First-principles data

Within PET-OMAD-S (machine-learned potential), orthorhombic S₂SeSn₃ (#71) ((100) in-plane biaxial strain of -2%) is found to have an atomic volume of 24.0 A^3/atom.